Calculated properties

At the binary-encounter-Bethe (BEB) theory on Hartree-Fock orbitals with an ωB97M-V threshold level, gaseous NF (name: nitrogen monofluoride) (remark: not checked against measurements) shows a peak electron-impact total ionization cross section (TICS) of 2.59 Å² and an electron ionization (EI) cross-section peak energy of 112 eV.
At the HSE06+D3(BJ)//r²SCAN+rVV10 level, a single Ir adatom on Si(111), with one CH3 on each top Si atom (adsorption only, no surface reaction) (remark: the same calculation in r2SCAN+rVV10 missed its lab check; may include a change of the surface itself; an atom lies within the surface; rests on an intact structure that is metastable against reacting with the surface) shows an E_bind vs. free atom (> 0 if bound) of 3.50 eV.
At the PBE0-D3(BJ)//ωB97X-D3(BJ) level, the gas-phase dipolar dissociation e⁻ + SnCl2(OH2) → SnCl2⁻ + H2O⁺ + e⁻ (remark: not checked against measurements) shows a thermodynamic threshold energy at 0 K of 11.43 eV.
According to LAK on r²SCAN geometries, β-Ga2O3 (C2/m) with La on 8.33% of the Ga sites (3.2×10²¹ cm⁻³) (periodic array of neutral dopants, site beside 6 O, at the undoped r2SCAN lattice, no spin-orbit coupling) (remark: not checked against measurements) has a computed mean energy of the in-gap impurity band above the valence band maximum of 0.13 eV, a computed lower edge of the in-gap impurity band relative to the VBM of 0.07 eV, a computed upper limit of the impurity-induced band of gap states above the valence band maximum (VBM) of 0.18 eV, a fractional occupancy f of the in-gap impurity band of 100 %, a La-projected weight of the in-gap impurity band of 7 % and a total projected weight of the in-gap impurity states on La's neighbors of 52 %.
At the RPBE ΔSCF on r²SCAN+rVV10 geometries level, a surface Si atom (bonded to 2 Si and 3 Ti, and to N of the adsorbate; 0.1 Å below the adsorbate-free surface's top heavy atom; one of 2 alike) beside adsorbed atomic N on clean C54 TiSi2(001) surface (θ = 0.64 nm⁻²) (remark: its lab check passed, but had no case like this; the thin slab distorts; the surface is metastable, as it has a lower form) shows a BE(Si 2p3/2) relative to the Fermi edge with single-line experimental calibration of 99.59 eV and a XPS chemical shift of Si 2p3/2 from the substrate component of 0.51 eV.
At the r²SCAN+rVV10 level, B-substituted wurtzite AlN (8.33% cation-site substitution) (fully relaxed, one Al44B4N48 SQS, uniform switching through the layered hexagonal (P6_3/mmc) structure) (remark: not checked against measurements) shows a barrier height for polarization switching of 271.2 meV per formula unit and an energy difference between the reversed and initial states at fixed dopant positions of 0.0 meV per formula unit.
According to DFT (r2SCAN), a Ga atom (bonded to 5 O; to 4 O without the defect; 2.54 Å from the defect) at interstitial H (charge +1; as a hydroxyl; nearest metals Ga at 2.5 Å, Zn at 2.6 Å, In at 2.7 Å, In at 2.9 Å and In at 3.1 Å) in amorphous InGaZnO_x (In/Ga/Zn molar ratio 3/1/1) (remark: such values missed their lab check; a learned potential made the glass) has a ⁷¹Ga quadrupole coupling C_Q (eQV_zz/h) of -22.4 MHz and an electric field gradient asymmetry parameter of 0.30.
According to r²SCAN+rVV10, a free-standing (100) film of 8 cation layers cut from tetragonal (P42/nmc) HfO2 (indexed on a 3.6 × 3.6 × 5.2 Å cell, at -1.5% biaxial strain, bare) (remark: not checked against measurements; the film left that phase as it relaxed, and what it became depends on the search) has an avg. bond length of surface O (CN = 3) of 2.12 angstrom and an avg. Bader charge of surface O (CN = 3) of -1.31 e.